Computed values

crystal	system	theory	remark	initial-state ΔBE(O 1s) vs. the O mean in the defect-free film [eV]	initial-state ΔBE(O 1s) vs. the same atom without the defect [eV]
a-InGaZnO₄ at a low density of 5.53 g/cm³	O atom (bonded to 2 In and 1 Ga; 3.79 Å from the defect) at an O vacancy holding one H (charge -1; as H on metal; the missing O was bonded to 4 In; nearest metals In at 1.9 Å, In at 2.0 Å, In at 2.5 Å, In at 2.7 Å and Ga at 3.6 Å)	DFT-r2SCAN	not checked against measurements; a learned potential made the glass; metals trap two of the electrons, and in HSE06 such forms are almost never as stable as charge +1; includes a lasting rearrangement of the glass; without the cell's charged background, about 0.2 eV higher per unit of positive charge; with the core hole its sign may differ	0.22	0.07